First-principles data

NaV2O5 (sodium vanadium oxide) in Pmn2_1 by r²SCAN+U → mean Bader charge on sodium atoms 0.90 e, mean Bader charge on vanadium atoms 2.22 e, mean Bader charge on oxygen atoms -1.07 e
KFe(SO5)(SO4) in P21/m by r²SCAN+U → mean Bader charge on potassium atoms 0.91 e, mean Bader charge on iron atoms 2.01 e, mean Bader charge on sulfur atoms 4.07 e, mean Bader charge on oxygen atoms -1.23 e
RhIrO4 (rhodium iridium oxide) in Cmmm by r2SCAN → mean Bader charge on rhodium atoms 1.61 e, mean Bader charge on iridium atoms 1.97 e, mean Bader charge on oxygen atoms -0.90 e
SbSF in Pnma by r²SCAN+rVV10 → mean Bader charge on antimony atoms 1.61 e, mean Bader charge on sulfur atoms -0.83 e, mean Bader charge on fluorine atoms -0.79 e